Calculations on the gas-phase dissociation Sb(vinyl)Cl2⁻ → SbCl2⁻ + C2H3 with ωB97M-V//ωB97X-D3(BJ) (remark: not checked against measurements; a ground state's spin is unsure) yield a dissociation energy at 0 K of 2.67 eV.
Calculations on an O atom (bonded to 1 In and 2 Ga at 1.82 to 2.06 Å) in amorphous indium gallium oxide with an atomic In:Ga ratio of 1:1 (quenched structure 4, no defects) with HSE06 on r²SCAN geometries (remark: such values missed their lab check; a learned potential made the glass) yield a quadrupole coupling C_Q of ¹⁷O of 6.23 MHz.